Crystal & Symmetry & Functional & Total magnetic moment per atom [μ_B/atom] \\
\hline
CaLa2FeO6 & C2/m, monoclinic & r2SCAN+U & 0.00 \\